Computed values

Li₂Mg₃F₈ (lithium magnesium fluoride) [R3̄m, No. 166] | rev-vdW-DF2 | D_calc 2.680 g/cm^3 | average nearest-neighbor distance ⟨dNN⟩ 1.986 angstrom | a-axis lattice constant 5.925 angstrom | lattice constant c 14.60 angstrom | mean distance d_avg of the 6 nearest atoms from the Mg site 1.989 angstrom